Simulation summary

1. CoGeLi2O4 [#7]: r2SCAN+U mean Bader charge on lithium atoms 0.90 e, mean Bader charge on cobalt atoms 1.33 e, mean Bader charge on germanium atoms 2.42 e, mean Bader charge on oxygen atoms -1.39 e
2. C12H12N10NiO4S2 [#2]: r2SCAN+rVV10 O–H nearest-neighbor distance 0.98 angstrom, N–H nearest-neighbor distance 1.04 angstrom, C–H nearest-neighbor distance 1.08 angstrom, C–N nearest-neighbor distance 1.18 angstrom, C–O nearest-neighbor distance 1.24 angstrom, C–S nearest-neighbor distance 1.62 angstrom
3. Co4FeZn2 [#65]: r²SCAN spectral width of the hyperbolic regime 0.00 eV, average interband ε₂ between 800 and 2500 nm 37
4. Al2GaGe [#160]: r²SCAN interband ε_2 at 0.5 eV 25, interband ε_2 at 0.75 eV 28, interband ε_2 at 1 eV 37, interband ε_2 at 1.25 eV 52, interband ε_2 at 1.5 eV 38, interband ε_2 at 2 eV 43